First-principles data

## AlN(0001) slab with three F adatoms per four first-layer Al atoms, surface Al atom (bonded to F and 2 N, and to F of the adsorbate; 1.8 Å below the adsorbate-free surface's top heavy atom) beside reacted CF2 (split into C (on Al and N) and 2 × F (on Al)), at a coverage of 1.00/nm²
r²SCAN ΔSCF on r²SCAN+rVV10 geometries results
remark: its lab check passed, but had no case like this; the slab has an unscreened polarization field; other products may be lower
final-state (screening) part of the Al 2p3/2 shift (relative to the substrate's own line): 0.63 eV